Computed values

| compound | symmetry | system | measured | theory | result |
|---|---|---|---|---|---|
| MgMoO4 | P2_1/c, monoclinic | temperature: 300 | - | r²SCAN+U | c-axis lattice thermal conductivity at 300 K from the Boltzmann transport equation with r2SCAN+U 0.96 W/mK |
| Tl2Ni2O7 | Fd-3m, cubic | temperature: 300 | - | r²SCAN+U | c-axis lattice thermal conductivity at 300 K from the Boltzmann transport equation with r2SCAN+U 5.70 W/mK |
| Ca3WO6 | Pc, monoclinic | temperature: 300 | - | r²SCAN+U | c-axis lattice thermal conductivity at 300 K from the Boltzmann transport equation with r2SCAN+U 2.17 W/mK |
| HgCo2O4 | Fd-3m, cubic | temperature: 300 | - | r²SCAN+U | c-axis lattice thermal conductivity at 300 K from the Boltzmann transport equation with r2SCAN+U 11.13 W/mK |
| NaCuO2 | Pnnm, orthorhombic | temperature: 300 | - | r²SCAN+U | c-axis lattice thermal conductivity at 300 K from the Boltzmann transport equation with r2SCAN+U 35.79 W/mK |
| B-V2O5 | C2/c | temperature: 300 | V2O5 (Pmmn): thermal conductivity = 4.4 W/(m K) (298 K) | r²SCAN+U | c-axis lattice thermal conductivity at 300 K from the Boltzmann transport equation with r2SCAN+U 5.99 W/mK |
| AlWO4 | C2/m, monoclinic | temperature: 300, grain: 20 | - | r²SCAN+U | c-axis lattice thermal conductivity at 300 K from the Boltzmann transport equation with r2SCAN+U 26.91 W/mK |
| BaCu2O4 | Cmmm | temperature: 300 | - | r²SCAN+U | c-axis lattice thermal conductivity at 300 K from the Boltzmann transport equation with r2SCAN+U 5.83 W/mK |
| Pt2TiO6 | P4_2/mnm, tetragonal | temperature: 300 | - | r²SCAN+U | c-axis lattice thermal conductivity at 300 K from the Boltzmann transport equation with r2SCAN+U 36.55 W/mK |
| zircon-type LuVO4 | - | temperature: 300 | thermal conductivity = 9.77 W/(m K) (zircon type, along c) | r²SCAN+U | c-axis lattice thermal conductivity at 300 K from the Boltzmann transport equation with r2SCAN+U 7.53 W/mK |
| Cu2Ta2Nb2O11 | C2/c, monoclinic | temperature: 300 | - | r²SCAN+U | c-axis lattice thermal conductivity at 300 K from the Boltzmann transport equation with r2SCAN+U 3.13 W/mK |
| Li2ZnTiO4 | I-42m, tetragonal | temperature: 300 | - | r²SCAN+U | c-axis lattice thermal conductivity at 300 K from the Boltzmann transport equation with r2SCAN+U 12.83 W/mK; increase in κL for isotopically pure versus natural material at 300 K in r2SCAN+U 6.2 % |
| 3R-CuRhO2 | - | temperature: 300 | - | r²SCAN+U | c-axis lattice thermal conductivity at 300 K from the Boltzmann transport equation with r2SCAN+U 67.98 W/mK |
| LiAgCo2O4 | P6_3/mmc, hexagonal | temperature: 300 | - | r²SCAN+U | c-axis lattice thermal conductivity at 300 K from the Boltzmann transport equation with r2SCAN+U 8.95 W/mK |
| Lu3BiMo2O12 | P2/c, monoclinic | temperature: 300 | - | r²SCAN+U | c-axis lattice thermal conductivity at 300 K from the Boltzmann transport equation with r2SCAN+U 2.87 W/mK |
| Sr3WO6 | Pnma, orthorhombic | temperature: 300 | - | r²SCAN+U | c-axis lattice thermal conductivity at 300 K from the Boltzmann transport equation with r2SCAN+U 1.36 W/mK |
| Cu2MoO4 | C2/c, monoclinic | temperature: 300 | - | r²SCAN+U | c-axis lattice thermal conductivity at 300 K from the Boltzmann transport equation with r2SCAN+U 2.27 W/mK |
| NiO2 | Fd-3m, cubic | temperature: 300 | - | r²SCAN+U | c-axis lattice thermal conductivity at 300 K from the Boltzmann transport equation with r2SCAN+U 95.99 W/mK; increase in κL for isotopically pure versus natural material at 300 K in r2SCAN+U 11.1 % |
| RhVO4 | Cmcm | temperature: 300, grain: 50 | - | r²SCAN+U | c-axis lattice thermal conductivity at 300 K from the Boltzmann transport equation with r2SCAN+U 43.19 W/mK; r2SCAN+U lattice thermal conductivity at 300 K for a grain size of 50 nm, normalized to the bulk value 33 % |
| CuGaCl4 | P-42c, tetragonal | temperature: 300 | - | r²SCAN+U+rVV10 | c-axis lattice thermal conductivity at 300 K from the Boltzmann transport equation with r2SCAN+U 0.95 W/mK |
| SrPbCu4O4 | P-1 | temperature: 300 | - | r²SCAN+U | c-axis lattice thermal conductivity at 300 K from the Boltzmann transport equation with r2SCAN+U 1.03 W/mK |